First-principles data

Task: estimate the transition-state theory on rev-vdW-DF2//r2SCAN+rVV10 result for HfCl4 adsorbed on a full inhibitor layer of trichloro(propyl)silane (bound by Si(nPr)Cl3 → SiC3H7Cl* + 2 Cl*; 1.3 per nm²), less one molecule per cell, on clean Ru(0001) surface (1.57 nm² periodic slab model) (remark: not checked against measurements; with estimated vibrations).
Answer: activation energy for molecular desorption from the Arrhenius equation at 250 °C 2.44 eV, 150 °C rate constant for desorption as the intact molecule, as log10(k/s⁻¹) -11.5, 250 °C rate constant for desorption as the intact molecule, as log10(k/s⁻¹) -5.9 and 350 °C rate constant for desorption as the intact molecule, as log10(k/s⁻¹) -2.2

Q: What does rev-vdW-DF2 give for substrate-free 1L 2H-WTe2 containing an intralayer Te interstitial (remark: the same atoms are lower as another defect; not checked against measurements)?
A: The binding energy of the free neutral atom to the sheet (positive if bound) is -0.94 eV.

Q: What does transition-state theory with Eckart tunneling on PBE0-D3(BJ)//ωB97X-D3(BJ) give for the gas-phase reaction HN(CH3)2 + SiF(OSiH3)3 → HF + Si(OSiH3)3(N(CH3)2) (second reactant: a molecular model of a fluoride; surface modeled: silica) (remark: not checked against measurements)?
A: The log10 of the high-pressure-limit rate constant (cm³ molecule⁻¹ s⁻¹) at 100 °C is -24.3, the log10 of the high-pressure-limit rate constant (cm³ molecule⁻¹ s⁻¹) at 200 °C is -22.6, the log10 of the high-pressure-limit rate constant (cm³ molecule⁻¹ s⁻¹) at 300 °C is -21.4 and the log10 of the high-pressure-limit rate constant (cm³ molecule⁻¹ s⁻¹) at 400 °C is -20.5.

Task: estimate the rev-vdW-DF2//r2SCAN+rVV10 result for the reaction H(g) → H(surface) on H-covered bixbyite In2O3(111) (20.3 H/nm², initially bare) (in-plane supercell area: 1.78 nm2) (remark: not checked against measurements; a rebuilt layer, which a real surface needn't reach; electrons probably enter the slab's conduction band, so it's sensitive to the cell and method).
Answer: coverage-averaged reaction energy, 0 → this coverage -2.48 eV

Task: estimate the one-shot HSE06 on r2SCAN+rVV10 orbitals and geometries result for a free-standing (111) film of 5 cation layers cut from monoclinic (P21/c) Hf0.5Zr0.5O2 (Hf and Zr in alternate planes, with 3 NH3 taken up on each face per 49 Å² cell) (remark: this method missed its lab check; sensitive to the arrangement of H; the k-mesh can miss a band edge).
Answer: ionization energy from the bulk VBM at the surface with the higher vacuum level 5.82 eV and E_vac − E_VBM(bulk) on the side with the lower vacuum level 5.23 eV

Q: What does rev-vdW-DF2//r2SCAN+rVV10 give for the reaction Mo(NMe2)4 → C8H23MoN4* + H* (by C-H scission, on the surface's metal atoms; Mo(NMe2)4 = tetrakis(dimethylamido)molybdenum) at a full inhibitor layer of acetic acid (bound by AcOH → C2H3O2* + ½ H2; 5.6 per nm²) on clean (100) surface of TiN (1.78 nm² periodic slab model) (remark: not checked against measurements; from a constrained structure, not a true saddle)?
A: The transition-state energy referenced to the reactants at infinite separation is 3.01 eV and the inhibitor-induced shift in transition-state energy (inhibited minus uninhibited surface, each at its best site) is 5.45 eV.

Task: estimate the ωB97M-V/SMD//B3LYP-D4 with no outer waters result for the aqueous [Cu(SO4)(OH)(H2O)3]⁻ ion (square pyramidal, doublet, ligand bound by 1 sulfuryl O; ligand, in any protonation state: sulfate).
Answer: Cu IAO atomic charge 1.41 e, IAO charge on the SO4 ligand -1.69 e, mean IAO partial charge on the H₂O ligands 0.02 e, sum of IAO atomic charges over the OH ligand -0.77 e, intrinsic atomic orbital (IAO) charge of the most positive hydrogen 0.435 e and Cu spin population 0.74

Task: estimate the harmonic transition-state theory on rev-vdW-DF2 result for Cl atom transfer from adsorbed MoCl4 to the Si-terminated (112) surface of tetragonal MoSi2, leaving MoCl3* (remark: this method missed its lab check on barriers; the barrier may be too low, as DFT didn't follow the whole path; it probably has a faster way to split).
Answer: log10 of the forward rate constant in s⁻¹ at 200 °C 12.2, log10 of the forward rate constant in s⁻¹ at 300 °C 12.3, log10 of the forward rate constant in s⁻¹ at 400 °C 12.4, common logarithm of the rate constant of the back reaction in s⁻¹ per site, at 300 °C and unit coverages -6.1 and log10 of the reactive sticking coefficient at 300 °C 0.0

Q: What does ωB97M-V//r2SCAN+rVV10 give for the reaction phenol → OPh* + H* (by O-H scission, opening one of the surface's Si-N bonds) on amorphous Si3N4 with 4.3 NH2 and 4.3 NH per nm² (1.16 nm² cell) (remark: r2SCAN+rVV10 missed its lab check on barriers; its edge-sharing tetrahedra may be unusually reactive; one patch of a glass that a learned potential made; the slab has a lower form)?
A: The ΔE‡ (from the adsorbed state) is 1.27 eV and the transition-state energy referenced to the reactants at infinite separation is 0.18 eV.

Task: estimate the B3LYP-D4/C-PCM with no outer waters result for Co(C3H4N2)(OH)(H2O)4⁺ (aq) (octahedral, quartet, ligand bound by 1 ring N, protonated at ring N; ligand, in any protonation state: imidazole).
Answer: length of the bond between Co and the ring N of the ligand 2.091 Å, length of the Co–O(H) bond 1.953 Å, shortest cobalt–water bond length 2.213 Å and longest Co–OH2 bond length 2.233 Å

Task: estimate the binary-encounter-Bethe (BEB) theory on Hartree-Fock orbitals with an ωB97M-V threshold result for gaseous SnMe3(OPh) (name: trimethyl(phenoxo)tin) (remark: not checked against measurements).
Answer: maximum of the total ionization cross section σ_ion(E) for electron collisions 26.2 Å² and peak position of the electron-impact ionization cross section 74 eV

Q: What does DFT-HSE06 give for a regular As-As bond near the interface of Al2O3 on As-terminated In0.5Ga0.5As(001) (1.2 Å into the In0.5Ga0.5As from interface 1, the upper As-terminated (001) face of In0.5Ga0.5As against Al2O3, total charge 0, reaction: among the atoms of As-As + H2O, a step that breaks As-Al and O-H and forms As-H) (remark: one path at one site in one model; not checked against measurements)?
A: The ΔE_rxn is -0.44 eV.

Q: What does r2SCAN + Boltzmann transport with a constant mean free path give for LaPd5 [P6/mmm] (r2SCAN structure) (remark: this method missed its lab check)?
A: The effective carrier density derived from the magnitude of the averaged Hall coefficient at 295 K is 2.30 ×10²² cm⁻³ and the Hall mobility at 295 K normalized to a 1 nm mean free path is 2.29 cm² V⁻¹ s⁻¹.

Task: estimate the HSE06 on r2SCAN geometries result for an O atom (of a hydroxyl; neighbours Ga at 1.90 Å (which has 4 O), Ga at 1.93 Å (5 O); H at 0.996 Å; 1.0 Å from the defect) at an O vacancy holding two H (charge +2; as one H on metal and a hydroxyl; the missing O was bonded to 2 Ga and 2 Zn; nearest metals Ga at 1.8 Å, Zn at 2.2 Å, Ga at 2.3 Å, Zn at 2.5 Å and Ga at 3.2 Å) in amorphous Ga-Zn oxide (Ga:Zn = 5:1) (remark: such values missed their lab check; a learned potential made the glass; the sign means little, as η is near 1).
Answer: C_Q (e²qQ/h) of ¹⁷O 6.42 MHz and quadrupolar asymmetry parameter η_Q 0.83

Task: estimate the transition-state theory with Eckart tunneling on PBE0-D3(BJ)//ωB97X-D3(BJ) result for the abstraction reaction WF5 + H → WF4 + HF in the gas phase (remark: not checked against measurements; spin-contaminated; strong spin-orbit coupling is left out).
Answer: log10 of the high-pressure-limit rate constant (cm³ molecule⁻¹ s⁻¹) at 100 °C -18.4, log10 of the high-pressure-limit rate constant (cm³ molecule⁻¹ s⁻¹) at 200 °C -17.2, log10 of the high-pressure-limit rate constant (cm³ molecule⁻¹ s⁻¹) at 300 °C -16.3 and log10 of the high-pressure-limit rate constant (cm³ molecule⁻¹ s⁻¹) at 400 °C -15.7

Task: estimate the HSE06 + Boltzmann transport with a constant mean free path result for hexagonal La7Pd3 [P63mc, No. 186] (r2SCAN-relaxed structure) (remark: the same calculation in r2SCAN missed its lab check).
Answer: effective carrier density derived from the magnitude of the averaged Hall coefficient at 295 K 1.73 ×10²² cm⁻³ and Hall mobility at 295 K normalized to a 1 nm mean free path 1.11 cm² V⁻¹ s⁻¹

Q: What does ωB97M-V//PBE0-D3(BJ) give for the gas-phase reaction SeMeCl → SeCl + Me?
A: The BDE at 298 K is 256.5 kJ mol⁻¹, the reaction Gibbs energy, Δ_rG, at T = 298 K and p = 1 bar is 216 kJ mol⁻¹, the reaction Gibbs energy, Δ_rG, at T = 500 K and p = 1 bar is 187 kJ mol⁻¹ and the reaction Gibbs energy, Δ_rG, at T = 700 K and p = 1 bar is 159 kJ mol⁻¹.

Q: What does optB86b-vdW give for an antiparallel bilayer of GaSe-type AlS on H-MoTe2 in AbA BaaB stacking (site order bottom to top, uppercase = anion, coherently strained layers) (remark: not checked against measurements)?
A: The out-of-plane potential difference (top minus bottom, in vacuum) is 37.8 mV, the rigid-layer shear mode frequency is 18.2 cm^-1 and the rigid-layer LBM frequency is 33.9 cm^-1.

Task: estimate the r2SCAN+rVV10 result for the band of the antisymmetric deformation of CH3 bonded to N (mixed with the antisymmetric deformation of CH3 bonded to Si; 4 modes per cell) at the reacting site after the step SiMe3(NMe2) → SiMe3* + NMe2* on clean α-Al2O3(0001) surface (slab model with a cell area of 1.4 nm²) (remark: not checked against measurements; the product may have lower forms).
Answer: infrared band strength per cell for out-of-plane polarisation 7.7 km/mol

Task: estimate the RPBE//rev-vdW-DF2 result for MoCl4* dissociation to MoCl3* + Cl* on Cl/Mo(110) with an initial coverage of 8.0 Cl atoms/nm² (periodic surface cell of 1.12 square nanometres) (remark: the layer rearranges into a higher form than its reference, and a lower one may exist; an adsorbed state may be short-lived; the barrier may be far too high, as the path may not begin at the reactant's lowest pose; the reactant is unbound in this method, so this means little).
Answer: transition-state energy relative to the adsorbed reactant 0.35 eV

Task: estimate the r2SCAN-D4/SMD//B3LYP-D4 result for Ti–N bond cleavage in Ti(OH)3-NH2 (a cluster model of the oxidized titanium nitride surface) by F⁻ in aqueous solution (3 additional explicit H₂O, etchant at 1 mol L⁻¹, path starting with binding of the new group at the metal center) (remark: this method missed its lab check; includes the metal's uptake of water; the metal may hold too few waters).
Answer: free energy of the pre-reaction complex with respect to the isolated reactants at 25 °C -1.4 kJ mol⁻¹, Gibbs free energy of the first transition state (Ti-F bond formation) relative to the separated reactants at 25 °C 11.2 kJ mol⁻¹, ΔG(separated reactants → intermediate) at 25 °C, with the bond still intact and a new ligand other than water on the metal -29.3 kJ mol⁻¹, Gibbs energy of the Ti–N cleavage transition state (TS2) at 25 °C measured from the reactants at infinite separation -9.5 kJ mol⁻¹ and product-complex free energy at 25 °C, referenced to the free reactants -20.2 kJ mol⁻¹

Q: What does r2SCAN ΔSCF on HSE06 geometries give for an N atom (bonded to 1 Si at 1.80 Å and 3 Ga at 1.94 to 1.97 Å; 0.7 Å into the GaN from the interface at the N face (000-1) of GaN) in a stack of GaN capped with SiO2 on its polar surfaces (remark: atoms' shifts narrowly missed their lab check; one small model of the interface)?
A: The ΔBE(N 1s) vs. the GaN interior mean is 0.31 eV.

Task: estimate the DFT-r2SCAN result for a self-trapped-hole peroxide center with net charge +2 in amorphous In-Ga mixed oxide ([In]:[Ga] = 2:1) (charge +2, as a peroxide ion, with O bonded to Ga at 1.90 Å, Ga at 1.99 Å, and O bonded to In at 2.26 Å, In at 2.34 Å) (remark: a learned potential made the glass).
Answer: O–O bond length 1.490 Å, highest harmonic LVM wavenumber of the defect in a rigid host 858 cm^-1 and average Bader charge of those O atoms -0.72 e

Task: estimate the ωB97M-V//r2SCAN+rVV10 result for the reaction Al* + 3 F* + 2 C2H6(g) → Al vacancy + AlF(C2H5)2(g) + 2 HF(g) at a top Al atom (originally bonded to 4 F and 2 O) on a-AlOF (with surface reconstruction, 1.39 nm² surface cell) (remark: r2SCAN+rVV10 missed its lab check on which materials etch; one site of one small amorphous model).
Answer: overall reaction energy, normalized per atom removed 9.28 eV

Q: What does LAK with a full core hole on r2SCAN geometries give for an O atom (neighbours Ga at 1.83 Å (which has 4 O), In at 2.07 Å (5 O), In at 2.19 Å (6 O)) in amorphous In-Ga-Zn-O (In:Ga:Zn = 5:1:6) (undefected host, quenched structure no. 2, broadening width 1 eV, energies corrected to reproduce the experimental peak in ZnO) (remark: not checked against measurements; a learned potential made the glass)?
A: The O K-edge absorption cross section at the 1st of 2 peaks is 0.98 Mb and the O K-edge XANES peak height (absolute cross section, 2nd of 2 peaks) is 0.73 Mb.

Q: What does CCSD(T)//ωB97X-D3(BJ) give for the gas-phase dipolar dissociation e⁻ + FeH2(CO)2 → FeH2(CO)⁻ + CO⁺ + e⁻ (remark: not checked against measurements; some of this molecule's thresholds have a large triples correction; spin-contaminated)?
A: The minimum energy thermochemically required for the reaction at 0 K is 13.63 eV.

Q: What does ωB97X-D3(BJ) give for gaseous Ge(SiH3)4⁻ (doublet, anion of: tetrakis(silyl)germane)?
A: The min. Ge-Si distance (centre to ligand) is 2.370 Å, the longest center-to-ligand Ge–Si distance is 2.515 Å, the minimum Si-Ge-Si angle is 95 deg and the maximum Si-Ge-Si angle is 158 deg.

Task: estimate the rev-vdW-DF2//r2SCAN+rVV10 result for CoCp(CO)2 adsorbed on bare Ge(100), with buckled dimers (p(2×2)) (coverage 0.78 × 10¹⁴ cm⁻², molecular state) (remark: the same calculation in r2SCAN+rVV10 missed its lab check).
Answer: E_ad (negative values indicate attraction to the surface) -1.02 eV

Task: estimate the r2SCAN on r2SCAN+rVV10 geometries result for an O atom (bonded to C) of intact adsorbed CO2 on clean Si(100)-p(2×2) with buckled dimers (surface concentration Γ = 0.85 nm⁻²) (remark: less sure, as electrons probably drifted into a level that the hole pulls down).
Answer: Bader charge on O in the core-hole state, including the charge of the hole -0.67 e and Bader electrons gained by the adsorbate upon core-hole creation (overestimates the charge transfer) 0.45

Q: What does rev-vdW-DF2 give for an adlayer of TiCp on Si-terminated C54-TiSi2(111) (periodic surface cell of 1.82 square nanometres) (remark: not checked against measurements)?
A: The ΔE_f per adsorbate at 3.9 nm^-2 vs. Ti(s), CH4(g), H2(g), mean is 3.70 eV.

Task: estimate the r2SCAN-D4//ωB97X-D3(BJ) result for the reaction TaO(OH)2(g) + e⁻ → Ta(OH)2⁻(g) + O(g) (remark: not checked against measurements).
Answer: minimum energy thermochemically required for the reaction at 0 K 7.79 eV

Q: What does transition-state theory on optB88-vdW//r2SCAN+rVV10 (no better than guessing on published processes) give for the initial uptake of MoO2Cl2 after the inhibitor (dimethylamino)trimethylsilane (100 Pa; a layer with a one-molecule gap in each cell wherever it stays) on bare Mo(110) versus amorphous SiO2 with 4.1 OH per nm² (precursor at 10 Pa) (remark: r2SCAN+rVV10 missed its lab check on sticking probabilities; first steps on ideal surfaces, not a film's selectivity; one patch of a glass that a learned potential made; the slab has a lower form; this approach missed its lab check on selectivity; uptake on Mo(110) may be too high)?
A: The log10 of the Mo(110)/SiO2 uptake rate ratio at 250 °C is 6.1.